r2SCAN run on rhombohedral CrFeO3 in #148, substitutional cobalt impurity at the iron site (Co_Fe), 1/8 substitution finished: substitution energy = 1.34 eV